PBE0-D3(BJ)//ωB97X-D3(BJ) run on gas-phase ion-pair formation e⁻ + SiMe2(OEt)2 → SiMe(OEt)2⁺ + CH3⁻ + e⁻ (remark: not checked against measurements) finished: thermodynamic threshold (T = 0 K) = 9.79 eV
r2SCAN-D4//PBE0-D3(BJ) run on gas-phase reaction Ni(acac)2 → Ni(acac) + acac, acac: acetylacetonato (remark: not checked against measurements; a ground state's spin is unsure; the program warned about an electronic state) finished: bond-breaking enthalpy at 298 K = 395.8 kJ/mol
RPBE on r2SCAN geometries run on substitutional copper on an tantalum site in a-Ta50Si20N30, mean over sites (remark: not checked against measurements; a learned potential made the glass; sites were chosen for an easy hop of the host's atom) finished: solute–vacancy binding energy for an adjacent Ta vacancy (positive = attraction) = 0.17 eV
HSE run on diamond cubic Si [Fd-3m], Pt on Si's site next to interstitial C, charge +1, spin 1/2, about Cs symmetry, nucleus: Si with 1 C at 1.84 Å, 3 Si at 2.33 to 2.44 Å and 1 Pt at 2.68 Å, 1.84 Å from the atom with the most spin finished: Voronoi atomic spin population ρ = 0.008 electrons, s contribution to the site's PAW-sphere spin magnetisation = -0.003 electrons, spin-up minus spin-down p occupation in the atom's PAW sphere = -0.009 electrons, integrated d spin density inside the atomic PAW sphere = 0.011 electrons
r²SCAN run on missing O atom near the interface of amorphous HfO2 with amorphous In3GaZn2O8, 4.3 Å into the amorphous HfO2 from interface 2, at a site bonded to 3 Hf (remark: one site in one model; shallow levels aren't counted; a lower structure may be missing) finished: most stable charge state over the full EF range of the a-In3GaZn2O8 bandgap = 2 e
r²SCAN run on Sc-substituted wurtzite GaN (29.2% cation-site substitution), stress-free, one quasi-random Ga34Sc14N48 cell, uniform polarization reversal through the layered hexagonal structure (remark: not checked against measurements) finished: ferroelectric switching barrier = 246.2 meV per formula unit, relative energy of the reversed state (initial state = 0, dopants not redistributed) = 1.2 meV per formula unit
r2SCAN+rVV10 run on free-standing (101) slab of polar orthorhombic (Pca21) HfO2 with 8 cation layers, polar axis c, with 1 × (F⁻ added on the positive face and O replaced by F on the negative face) per 36 Å² cell (remark: not checked against measurements) finished: effective coordination number CN_eff for cation plane 7, starting from the surface with positive polarization charge = 6.6, effective coordination number CN_eff for cation plane 8, starting from the surface with positive polarization charge = 5.1
r2SCAN-D4//ωB97X-D3(BJ) run on gas-phase dissociative electron attachment e⁻ + Ru(acac)2(CO) → Ru(acac)(CO) + acac⁻, acac: acetylacetonato (remark: not checked against measurements) finished: thermodynamic threshold (T = 0 K) = 1.17 eV
transition-state theory on r2SCAN+rVV10 run on clean (0001) facet of Ru, dicarbonyl(cyclopentadienyl)(ethyl)ruthenium adsorbed on a full inhibitor layer of butanethiol (bound by BuSH → C4H9S* + ½ H2; 5.7 per nm²), 1.57 nm² cell, gas at 10 Pa (remark: not checked against measurements; with estimated vibrations) finished: log10 of the equilibrium site occupancy (fraction of sites) by the intact molecule at 250 °C, neglecting reactions = -10.9
r2SCAN+rVV10 run on β-Si3N4(0001) with 6.0 OH and 6.0 NH per nm², reaction O-H* + Ru(tmm)(CO)3 → O-Ru(CO)3(tmm·H)* (Ru(tmm)(CO)3 = tricarbonyl(trimethylenemethane)ruthenium), 1.50 nm² cell (remark: not checked against measurements; the slab has a lower form) finished: reaction energy before product desorption, relative to the separated reactants = -0.59 eV
CCSD(T)//ωB97X-D3(BJ) run on electron-induced ion-pair dissociation of gaseous Co(CO)(NO) into CO⁺ and Co(NO)⁻ (remark: not checked against measurements; some of this molecule's thresholds have a large triples correction) finished: thermodynamic threshold (T = 0 K) = 14.72 eV
scalar-relativistic MP2 run on isolated neutral Se–Zr atom pair, lowest electronic state found, spin-unrestricted (remark: unlike r2SCAN's) finished: net number of unpaired electrons at 1.5 Å = 0.00, net number of unpaired electrons at 1.6 Å = 0.00, net number of unpaired electrons at 1.8 Å = 0.00, net number of unpaired electrons at 2 Å = 0.00, net number of unpaired electrons at 2.2 Å = 0.00
GGA-PBEsol run on NiSi2 [Fm-3m], platinum on the silicon site (remark: not checked against measurements; the real crystal may never be dilute in its defects) finished: defect formation energy relative to the lowest-energy Pt site at the Ni-rich limit where a native defect becomes spontaneous = 0.00 eV, defect formation energy relative to the lowest-energy Pt site at the Si-rich limit where a native defect becomes spontaneous = 1.74 eV, E_f − E_f,min for Pt sites at mid-range chemical potentials = 0.67 eV
r2SCAN+rVV10 run on fluorinated bixbyite Y2O3(111) with 3.1 F/nm², reaction Y* + 3 F* + 3 Sn(acac)2(g) → Y vacancy + Y(acac)3(g) + 3 SnF(acac)(g) at a top Y atom (originally bonded to 3 O and 3 F), 1.94 nm² cell (remark: this method missed its lab check on which materials etch) finished: net reaction energy per atom removed = 6.68 eV
r²SCAN run on amorphous In-Ga-Zn-O (In:Ga:Zn = 2:1:1), O atom (bonded to 1 In and 2 Ga; to 1 In, 2 Ga and 1 Zn without the defect; 2.22 Å from the defect) at an O vacancy holding two H (charge 0; as two H on metals; the missing O was bonded to 1 In, 1 Ga and 1 Zn; nearest metals Zn at 1.5 Å, Ga at 2.0 Å, In at 2.2 Å, Ga at 2.8 Å and Zn at 3.7 Å) (remark: such values missed their lab check; a learned potential made the glass) finished: NQCC C_Q for ¹⁷O = 4.93 MHz, electric field gradient asymmetry parameter = 0.62
LAK on r2SCAN geometries run on a-InGaZnO4 (cooling rate 3 K/ps), Ga atom (neighbours O at 1.85, 1.87 and 1.87 Å; nearest metal Ga at 3.15 Å; 1.87 Å from the defect) with the most spin in its sphere at an O vacancy (charge +1; the missing O was bonded to 1 In, 1 Ga and 1 Zn; nearest metals Ga at 1.9 Å, In at 2.1 Å, Zn at 2.2 Å, Ga at 3.6 Å and Ga at 3.7 Å) (remark: not checked against measurements; a learned potential made the glass; the isotropic part lacks core polarization; this form is never the stable one in HSE06) finished: Fermi contact term of the ⁶⁹Ga nucleus = 2531 MHz, gallium-69 principal hyperfine value of least magnitude = 2457 MHz, intermediate-magnitude ⁶⁹Ga A-tensor principal component = 2458 MHz, ⁶⁹Ga hyperfine principal value (largest in magnitude) = 2678 MHz
HSE06 (partly with r2SCAN force constants) + T-matrix and Boltzmann transport run on cubic diamond (C), boron interstitial, neutral, 1 unpaired electron, 1e20 defects/cm³ (remark: the same calculation in r2SCAN missed its lab check; leaves out scattering by the defect's spin or reorientation; from a small supercell, whose images affect the defect strongly) finished: κL (300 K, boundary MFP 20 nm) = 61.9 W m-1 K-1, κL (300 K, boundary MFP 100 nm) = 160 W m-1 K-1, κL (300 K, boundary MFP 1000 nm) = 314 W m-1 K-1
ωB97M-V//r2SCAN+rVV10 run on F2 adsorbed on amorphous SiO2 with 4.1 Si-CH3 per nm², coverage 0.69 per nm², reacted: split into F (on Si) and CH3F (with CH3 from the surface, unbound), 1 F-F bond opened (remark: not checked against measurements; one small patch, and a learned potential made the glass; other products may be lower) finished: reactive chemisorption energy, gas-phase reference (negative = exothermic) = -6.50 eV
TASK on r2SCAN geometries run on R3m InGaZnO4 with 11.1% of the Zn atoms replaced by Nb (1.4×10²¹ cm⁻³), crystal with Ga and Zn in separate layers, periodic array of neutral dopants, at the undoped r2SCAN lattice, no spin-orbit coupling (remark: not checked against measurements) finished: shift of the lowest majority-spin VBM-derived level upon doping = -0.208 eV, spectral weight, lowest split VBM level (majority spin) = 72 %, ΔE_VBM (doped − undoped, 2nd-lowest sublevel, maj. spin) = 5.695 eV, host VBM character of the second-lowest VBM-derived majority-spin level = 8 %
LC-ωPBE-D3(BJ)/SMD//B3LYP-D4 run on Si-N bond scission by aqueous HF in Si(NH2)F2-N(SiH3)2 (a model cluster for Si3N4), 3 further explicit waters, etchant at 1 mol/L, associative path (remark: this method missed its lab check; the change with temperature is unreliable; ωB97M-V's Si-N barriers are far below those from measured etch rates) finished: log₁₀(k_TST/s⁻¹) per bond (80 °C, [etchant] = 1 M) = 5.2
HSE06 on r2SCAN+rVV10 geometries run on cerium-doped ZrO2 in the polar Pca2_1 phase, Ce on 12.5% of cation sites, stress-free, one quasi-random Zr28Ce4O64 cell, uniform polarization reversal with oxygen crossing the cation planes, through Pbcm (remark: not checked against measurements) finished: ferroelectric switching barrier = 162.0 meV per formula unit
r2SCAN ΔSCF on r2SCAN+rVV10 geometries run on CoSi2(111) without adsorbates, its outer trilayer consisting of one Co plane between two Si planes, surface Co atom (bonded to 7 Si, and to Si of the adsorbate; 0.4 Å below the adsorbate-free surface's top heavy atom) beside reacted SiCl4 (split into Cl2Si (on Co) and 2 × Cl (on Co and Si)), coverage 0.91 per nm² (remark: its lab check passed, but had no case like this; its calibration, in a metal, may not carry over; other products may be lower) finished: Co 2p3/2 XPS peak position on a Fermi-referenced binding-energy scale calibrated with one measured line = 778.98 eV
DLPNO-CCSD(T)/CBS//B3LYP-D4 plus ωB97M-V/SMD solvation with no outer waters and a literature proton hydration energy run on formation of neutral [Zn(C5H7O2)(OH)(H2O)3] and H⁺ from the [Zn(C5H7O2)(H2O)4]⁺ cation in water, ligand, in any protonation state: acetylacetonate (remark: the same calculation in ωB97M-V/SMD missed its lab check; the method's mean absolute error on like measurements is 4.4 log units) finished: acid dissociation constant (pKa) at 25 °C = 11.2
ωB97M-V/C-PCM//B3LYP-D4 run on hydrolytic cleavage of the gallium–arsenic bond of the GaAs model compound Ga(OH)2(H2O)-AsH2 facilitated by aqueous NH3, 3 further explicit waters, etchant at 1 mol/L, hydrolysis (remark: this method missed its lab check; the metal has fewer neighbors than in many solids, so may react far more easily than its film; the metal may hold too few waters; ωB97M-V's barriers on metals are below measured ones) finished: maximum Gibbs energy rise from the reactants or any on- or off-path minimum to a later transition state at 25 °C = 109.5 kJ/mol, log₁₀(k_TST/s⁻¹) per bond (25 °C, [etchant] = 1 M) = -6.4